At the LDA level, ordered Mg0.5Zn0.5GeO3 (space group R3, rhombohedral) (at the lattice parameters of MgZnSn2O6) shows an average nearest-neighbor distance of 1.974 Å and a ⟨d_NN⟩ (Ge site, 6-fold coordination) of 1.971 Å.
According to PBEsol, Ta4Nb3C7 (space group R3m, rhombohedral) ((0001) plane strained biaxially by +2%) has a calculated bandgap energy of 0.00 eV.
According to PBEsol+D3, MgO (+2% strain applied along the [111] axis) has a calculated bandgap energy of 4.26 eV. In experiments on unstrained MgO (Fm-3m), the band gap is 7.6 eV.
According to rev-vdW-DF2, In7GaZrSe7 (space group P3m1, trigonal) has an electronic DOS in a window of about ±0.4 eV centered on the Fermi energy of 0.378 states/eV per atom.
According to r²SCAN, Ag2Mn3VO8 (space group R-3m, rhombohedral) has an electronic DOS in a window of about ±0.4 eV centered on the Fermi energy of 0.307 states/eV per atom, a DOS spin polarization near E_F of 90.54 % and a largest single-site spin moment (m_max) of 3.383 Bohr magnetons.
At the mBJ level, ordered AlP0.5As0.5 (space group P3m1, trigonal) (applied [1-100]–[0001] shear of +1.2%) shows a calculated smallest direct gap of 2.636 eV.
According to MACE-MPA-0 (machine-learned potential), W3Tc (space group Pm-3n, cubic) has a V/N of 15.4 Å³/atom.
According to r²SCAN, Cd3Al2SnO8 (space group Cm, monoclinic) has a formation energy from the elements of -2.03 eV per atom.
At the r²SCAN level, Mg2ZnSn2 (space group P2/c, monoclinic) shows a formation energy from the elements of 0.06 eV per atom.
At the r²SCAN level, Zr2InB (space group P63/mmc, hexagonal) (applied [11-20]–[1-100] shear of +1.5%) shows an electronic DOS in a window of about ±0.2 eV centered on the Fermi energy of 0.572 states/eV per atom, a total energy per atom referenced to zero strain of 0.948 meV atom⁻¹ and a τ of 1.023 GPa.
At the PBE level, Rb2AgBiCl6 (space group P4/mmm, tetragonal) (pressurized to 8 GPa) shows a V/N of 26.8 Å³/atom.
According to r2SCAN+D3(BJ), WSeTe (space group P-3m1, trigonal) ((0001) plane strained biaxially by -1%) has a softest optical mode frequency at q = 0 (negative if unstable) of 22.43 cm^-1.